Task: estimate the rev-vdW-DF2 result for SiI adsorbed on Ni-terminated δ-Ni2Si(100) (axes b < a < c) (remark: this method missed its lab check; a bond is so stretched that an adsorbate may be little more than its pieces).
Answer: formation energy w.r.t. SiH4(g) + HI(g) + H2(g) -2.13 eV

Task: estimate the r²SCAN+rVV10//rev-vdW-DF2 result for H adatom on Ir(111) already carrying 7.8 NH species/nm² (1.03 nm² cell) (remark: the same calculation in rev-vdW-DF2 missed its lab check on clean surfaces).
Answer: ΔEf (vs. H2(g)) -0.71 eV and change in adsorption energy relative to the clean surface (positive = weaker binding) -0.09 eV

Task: estimate the rev-vdW-DF2 result for PF2 adsorbed on Si-terminated CoSi2(111) (remark: this method missed its lab check).
Answer: formation energy w.r.t. HF(g) + PH3(g) + H2(g) -1.47 eV

Q: What does r²SCAN+rVV10//rev-vdW-DF2 give for ring-C5 adsorbed on Mo(110) (ring-C5: a ring of bare carbon atoms) (remark: the same calculation in rev-vdW-DF2 missed its lab check)?
A: The reaction energy of formation from gaseous CH4 and gaseous H2 is 7.72 eV.

Task: estimate the optB88-vdW//rev-vdW-DF2 result for Ru(CH3COCHCOCH3)2 adsorbed on the (10-15) face of ruthenium (acac: acetylacetonate) (remark: the same calculation in rev-vdW-DF2 missed its lab check).
Answer: formation energy taking Ru(s), CH4(g), H2O(g) and H2(g) as the reference states 6.58 eV

Task: estimate the rev-vdW-DF2 result for Al/Ni-terminated NiAl(110) with adsorbed Al(C2H5)3Cl (remark: this method missed its lab check).
Answer: formation energy taking Al(s), CH4(g), HCl(g) and H2(g) as the reference states 2.33 eV

Task: estimate the HSE06 result for nitrogen substituting for oxygen in amorphous InGaZnO4 with a low density of 5.24 g/cm³ (at an O site originally bonded to Ga at 1.81 Å, Ga at 1.85 Å, Zn at 2.01 Å, Fermi level at the conduction band minimum, against ½N2 and ½O2) (remark: a learned potential made the glass; not checked against measurements, and a related check on crystals missed; one site in one model; may include the glass's own relaxation).
Answer: formation energy in charge state +1 5.87 eV

Task: estimate the optB88-vdW//rev-vdW-DF2 result for Mo(HCl)(NH)Cl4/β-Mo2N(001) (mixed Mo/N termination) (remark: the same calculation in rev-vdW-DF2 missed its lab check).
Answer: formation energy taking Mo(s), HCl(g), NH3(g) and H2(g) as the reference states -6.02 eV

Q: What does r2SCAN give for F on O's site in amorphous In-Ga-Zn oxide (In:Ga:Zn = 1:1:2) (at an O site originally bonded to Zn at 1.92 Å, Zn at 1.95 Å, In at 2.11 Å, Fermi level at the conduction band minimum, against ½F2 and ½O2) (remark: a learned potential made the glass; not checked against measurements; one site in one model)?
A: The formation energy in charge state +1 is -1.22 eV.

Task: estimate the HSE06 result for N on O's site in amorphous In-Ga-Zn oxide (In:Ga:Zn = 5:1:3) (at an O site originally bonded to Ga at 1.85 Å, Zn at 1.94 Å, Zn at 1.95 Å, Fermi level at the conduction band minimum, against ½N2 and ½O2) (remark: a learned potential made the glass; not checked against measurements, and a related check on crystals missed; one site in one model).
Answer: formation energy in charge state +1 5.12 eV and formation energy in charge state -1 3.62 eV

Task: estimate the HSE06 result for O-vacancy defect near the interface of an amorphous SiO2 film on amorphous InGaZnO4 (4.3 Å into the amorphous InGaZnO4 from interface 2, at a site bonded to 4 Zn, Fermi level at the VBM of amorphous InGaZnO4, against O2 molecules) (remark: one site in one model; not checked against measurements).
Answer: defect formation energy in charge state +1 1.28 eV

Q: What does optB88-vdW//rev-vdW-DF2 give for the CNC(CH3)(O)NC/Ni(111) adsorption system (remark: the same calculation in rev-vdW-DF2 missed its lab check)?
A: The formation energy relative to CH4(g), NH3(g), H2O(g) and H2(g) is 6.15 eV.

Task: estimate the HSE06 result for amorphous indium gallium zinc oxide (In:Ga:Zn = 2:3:1 in atomic ratio) with interstitial hydrogen (mean over 4 sites with 2 In around the site, Fermi level at the conduction band minimum, against ½H2) (remark: a learned potential made the glass; not checked against measurements).
Answer: formation energy in charge state -1 (hydride configurations only for charge -1) 1.04 eV

Q: What does RPBE give for V_Cu at the fcc Cu(331) surface (in a larger cell of 180 sites, ideal cut) (remark: not checked against measurements)?
A: The ΔEf (bulk reference) is 0.28 eV.

Task: estimate the r²SCAN+rVV10//rev-vdW-DF2 result for CH(ads) on B-precovered Rh(111) with an B areal density of 23.8 × 10^14 cm⁻² (1.01 nm² cell) (remark: the same calculation in rev-vdW-DF2 missed its lab check on clean surfaces; the surface itself rearranges; the layer rearranges into a lower form than its reference; the slab's lower magnetic state isn't used).
Answer: reaction energy of formation from gaseous CH4 and gaseous H2 0.41 eV and change in adsorption energy relative to the clean surface (positive = weaker binding) -0.19 eV

Task: estimate the optB88-vdW//rev-vdW-DF2 result for Hf/N-terminated HfN(100) with adsorbed CHNH (remark: the same calculation in rev-vdW-DF2 missed its lab check; the program warned about an electronic state).
Answer: formation energy w.r.t. CH4(g) + NH3(g) + H2(g) 0.74 eV

Q: What does RPBE//rev-vdW-DF2 give for CH(ads) on Mo5Si3(110) with Si termination (remark: the same calculation in rev-vdW-DF2 missed its lab check)?
A: The reaction energy of formation from gaseous CH4 and gaseous H2 is 1.32 eV.

Q: What does rev-vdW-DF2 give for TaI(ads) on TaSi2(10-12) with Si termination (remark: this method missed its lab check)?
A: The E_form (ref. Ta(s), HI(g), H2(g)) is -1.71 eV.

Q: What does HSE06 (relaxed in HSE06) give for chlorine substituting for oxygen in amorphous indium gallium oxide with In:Ga = 2:1 (mean over sites, Fermi level at the conduction band minimum, against ½Cl2 and ½O2) (remark: a learned potential made the glass; not checked against measurements; some sites trap no further electrons)?
A: The formation energy in charge state +1 is 2.00 eV.

Task: estimate the HSE06 result for one added water molecule (whole or as two hydroxyls) in amorphous In-Zn oxide (In:Zn = 5:1) (at a site beside a void where it rests at charge 0 as two hydroxyls, with O bonded to In at 2.23 Å, In at 2.32 Å, In at 2.50 Å, and O bonded to In at 2.14 Å, In at 2.31 Å, In at 2.41 Å, Fermi level at the conduction band minimum, against water vapour) (remark: a learned potential made the glass; not checked against measurements, and a related check on crystals missed; without dispersion; one site in one model).
Answer: formation energy in charge state 0 -0.77 eV

Q: What does r2SCAN give for an O vacancy near the interface of Al2O3 on GaN(0001) (4.7 Å into the amorphous Al2O3 from interface 2, the N face, (000-1), of GaN against Al2O3, at a site bonded to 3 Al, Fermi level at the VBM of GaN, against O2 molecules) (remark: one site in one model; not checked against measurements)?
A: The defect formation energy in charge state +1 is 4.02 eV and the defect formation energy in charge state 0 is 6.39 eV.

Task: estimate the r²SCAN+rVV10//rev-vdW-DF2 result for CHCCHCHC/C49-TiSi2(021) (Si-terminated, a < c < b) (remark: the same calculation in rev-vdW-DF2 missed its lab check).
Answer: reaction energy of formation from gaseous CH4 and gaseous H2 6.27 eV

Task: estimate the DD-PBE0 result for interstitial O in amorphous In-Ga-Zn oxide (In:Ga:Zn = 2:1:2) (at a site where it rests at charge 0 as a peroxide ion, with O bonded to Zn at 1.94 Å, Zn at 1.95 Å, and O bonded to Ga at 1.90 Å, Zn at 2.10 Å, Fermi level at the conduction band minimum, against ½O2) (remark: a learned potential made the glass; not checked against measurements, and a related check on crystals missed; one site in one model).
Answer: formation energy in charge state 0 0.74 eV and formation energy in charge state -2 -1.31 eV

Q: What does HSE06 give for fluorine substituting for oxygen in amorphous gallium zinc oxide with Ga:Zn = 1:2 (at an O site originally bonded to Ga at 1.86 Å, Ga at 1.87 Å, Zn at 2.00 Å, Fermi level at the conduction band minimum, against ½F2 and ½O2) (remark: a learned potential made the glass; not checked against measurements; one site in one model; includes a lasting rearrangement of the glass)?
A: The formation energy in charge state -1 is 0.58 eV.